Computed values

Calculations on MgAl2S4 [Fd-3m] with PBEsol yield a static dielectric constant κ of 10.4.